## adsorbed SiF₂ on Si-terminated Mo₅Si₃(110)
optB88-vdW//rev-vdW-DF2 results
remark: the same calculation in rev-vdW-DF2 missed its lab check
E_ads (negative if bound): -2.20 eV
E_f [HF(g)/SiH₄(g)/H₂(g) reference]: -3.40 eV